{"compound": "tetragonal K2TaNbO6", "space_group": "P4/mmm", "method": "DFT-PBEsol", "mean atomic volume [Å³ per atom]": 12.6}
{"compound": "rhombohedral Al2PAs", "space_group": "R3m", "system": "(0001)-plane biaxial strain: +3.6%, cell clamped out of plane", "method": "PBE+D3(BJ)", "total energy per atom referenced to zero strain [meV atom⁻¹]": 31.94, "average in-plane normal stress (+ tensile, − compressive) [GPa]": 6.104}
{"compound": "SnScSbSe4", "system": "ultrathin sheet", "method": "WC", "remark": "doubtful", "ionisation energy [eV]": 5.01}
{"compound": "trigonal TiCrN", "space_group": "P3m1", "method": "DFT-PBEsol", "lowest zone-centre optic mode frequency (negative when imaginary) [cm^-1]": 232.7}
{"compound": "SnSi3O8", "space_group": "C2", "system": "-1.2% biaxial strain in the (001) plane", "method": "revPBE+D3(BJ)", "electron effective mass m* [m_e]": 0.80}
{"compound": "tetragonal TaNiAl2", "space_group": "I-4m2", "system": "+2% strain applied along the [110] axis", "method": "DFT-PBE", "mean atomic volume [Å³ per atom]": 15.0}
{"compound": "hexagonal titanium", "space_group": "P6/mmm", "method": "GFN1-xTB (tight binding)", "lowest zone-centre optic mode frequency (negative when imaginary) [cm^-1]": -35.08}
{"compound": "rhombohedral AlGa3O6", "space_group": "R3", "system": "+1% (0001) biaxial strain", "method": "PBE+D3", "electron effective mass m* [m_e]": 0.25}